As2CsKSi in C2/m by r2SCAN+rVV10 → volumetric mass density 3.62 g/cm^3, E_compound − E_competing phases 12 meV atom⁻¹, atomization energy per atom 3.12 eV/atom